Calculated properties

We ran GGA-PBEsol on SnTiCa2O6 in Fm-3m, No. 225 and found that its formation energy is -2.66 eV/atom.
We ran r²SCAN+rVV10 on PtMoTe4 in P2/m and found that its formation energy is -0.16 eV/atom.